m-HfO2, tantalum substituting for hafnium, most stable configuration of each charge state by DD-r²SCAN (remark: not checked against measurements) => relaxation volume (charge -1, Fermi level at the valence band top) 3.0 Å³, relaxation volume (charge -1, Fermi level at the conduction band bottom) 1.7 Å³
AlN, germanium substituting for nitrogen, most stable configuration of each charge state by DD-r²SCAN (remark: not checked against measurements) => relaxation volume (charge 0) 18.3 Å³, slope of the formation energy with tensile biaxial strain in the (001) plane (charge 0) -347 meV/%, slope of the formation energy with tensile strain under uniaxial stress along [100] (charge 0, minimum over orientations) -167 meV/%, slope of the formation energy with tensile strain under uniaxial stress along [100] (charge 0, maximum over orientations) -102 meV/%
zinc blende SiC, oxygen substituting for carbon, most stable configuration of each charge state by DD-r²SCAN (remark: not checked against measurements) => relaxation volume (charge +1, Fermi level at the valence band top) -1.1 Å³, relaxation volume (charge +1, Fermi level at the conduction band bottom) -1.4 Å³, slope of the formation energy with tensile biaxial strain in the (001) plane (charge +1, Fermi level at the valence band top) 22 meV/%, slope of the formation energy with tensile strain under uniaxial stress along [110] (charge +1, Fermi level at the valence band top) 11 meV/%
Si, fluorine in an interstitial position next to a substitutional boron dopant, most stable configuration of each charge state by DD-r²SCAN => relaxation volume (charge 0) -5.0 Å³, slope of the formation energy with tensile biaxial strain in the (001) plane (charge 0, minimum over orientations) 29 meV/%, slope of the formation energy with tensile biaxial strain in the (001) plane (charge 0, maximum over orientations) 45 meV/%, slope of the formation energy with tensile strain under uniaxial stress along [110] (charge 0, minimum over orientations) -33 meV/%, slope of the formation energy with tensile strain under uniaxial stress along [110] (charge 0, maximum over orientations) 68 meV/%
corundum (Al2O3), hydrogen in an interstitial position next to carbon substituting for oxygen, most stable configuration of each charge state by DD-r²SCAN (remark: not checked against measurements) => relaxation volume (charge +1, Fermi level at the valence band top) 7.1 Å³, relaxation volume (charge +1, Fermi level at the conduction band bottom) 15.2 Å³, slope of the formation energy with tensile biaxial strain in the (001) plane (charge +1, Fermi level at the valence band top) -135 meV/%, slope of the formation energy with tensile strain under uniaxial stress along [100] (charge +1, Fermi level at the valence band top, minimum over orientations) -71 meV/%, slope of the formation energy with tensile strain under uniaxial stress along [100] (charge +1, Fermi level at the valence band top, maximum over orientations) -29 meV/%